Calculations on a Ga atom (with a share of the trapped electrons; neighbours O at 1.82, 1.91 and 2.03 Å; nearest metal Zn at 2.49 Å; 2.35 Å from the defect) at an O vacancy (charge 0; the missing O was bonded to 2 Ga and 1 Zn; nearest metals Ga at 2.1 Å, Ga at 2.4 Å, Zn at 2.6 Å, In at 3.6 Å and In at 3.6 Å) in amorphous InGaZnO4 of low density (4.75 g/cm³) with HSE06 ΔSCF on r²SCAN geometries (remark: not checked against measurements; a learned potential made the glass) yield a Ga 2p core-level shift (CLS) from the mean Ga binding energy in the pristine film of -0.07 eV.